Computed values

r2SCAN+SOC gives free carriers (electrons) in Y2ScIn3Te6 [C2/m] (remark: The undoped crystal's own electrons and holes change the coefficient by 10 μV/K or more up to 10²⁰ per cm³ at 300 K, up to 10²¹ at 600 K and up to 10²¹ at 900 K, and the second set's often at heavier doping and lower temperature too. Those values hang on the overlap, and on giving electrons and holes the same relaxation time. r2SCAN can close a real gap. HSE06 gives these bands no gap) a peak τ-scaled power factor σS²/τ at 300 K under the constraint abs(S) ≥ 100 μV K⁻¹ of 15 ×10¹⁰ W/(m K² s).
HSE06+SOC gives mobile holes (h⁺) in LiCa2C3H [P4/mbm] a peak τ-scaled power factor σS²/τ at 600 K under the constraint abs(S) ≥ 100 μV K⁻¹ of 9.6 ×10¹⁰ W/(m K² s) and a peak τ-scaled power factor σS²/τ at 900 K under the constraint abs(S) ≥ 100 μV K⁻¹ of 27 ×10¹⁰ W/(m K² s).